First-principles data

Q: What does PBE0-D3(BJ) give for gaseous Se(CF3)2?
A: The interatomic distance between the central selenium atom and the carbon atom of the ligand is 1.967 angstrom, the q(Se) of the central atom, IAO is 0.15 e and the Bader partial charge on the Se centre is 0.34 e.